DFT (r2SCAN) predicts that NaAgBr₂ in P4/mmm has a density of 4.83 g/cm³ and a cohesive energy per atom of 2.78 eV atom⁻¹.

a learned potential, on a structure that the potential relaxed and DFT didn't gives CsCo₂ClF₅ in Cc an equilibrium volume V0 from ML force field relaxation only (no DFT relaxation) of 16.95 A^3/atom, an energy of formation ΔEf from a machine-learned interatomic potential at the geometry optimized with that potential rather than DFT of -2.228 eV atom⁻¹ and a machine-learned force field energy above the hull of competing phases (MLFF-optimised geometry, not optimised by DFT) of 58 meV/atom.

r2SCAN+rVV10 predicts that Tl2ZnF8 in C2/m has a bulk elastic modulus of 77 GPa.

DFT (r2SCAN) predicts that NaLi₂Cl₃ in P4₂/mnm has a net spin moment of 0.00 μB/atom.

hybrid DFT (HSE06) gives AuCN in P6mm a calculated bandgap of 1.84 eV.

G0W0 from HSE06 gives CrAsO₄ in I4₁md (start: HSE06) a QP energy gap Eg from HSE06-based G0W0 of 2.60 eV, a spin-conserving Eg^dir (G0W0/HSE06) of 3.26 eV, a CBM exchange splitting (G0W0, HSE06 starting point) of 0.00 eV and a VBM exchange splitting ΔEex (G₀W₀/HSE06) of 0.00 eV.

DFT (PBEsol) gives Ag₂Pd₃O₈ in Cm a volume of 12.3 A^3/atom.

DFT (r2SCAN) gives Ti3CoB2 in Pmm2 a net spin moment of 0.10 μB/atom.

DFT (r2SCAN) predicts that Ba2Mg14Pt3 in R-3m has a net spin moment of 0.00 μB/atom.

DFT (PBE) predicts that GdMgAu in P-62m has a largest atomic magnetic moment of 7.01 Bohr magnetons, a magnetization of 0.00 T, a modulus of the electron spin polarization P(EF) of 0.0 % and an energy by which FM order is favored over the best competing order of -8 meV per magnetic atom.

DFT (r2SCAN) predicts that MgTi4Pd3 in P4/mmm has a shear modulus of 41 GPa and a modulus of elasticity in tension of 109 GPa.

DFT (r2SCAN) predicts that Au2BeGa2 in P-3m1 has a net spin moment of 0.00 μB/atom.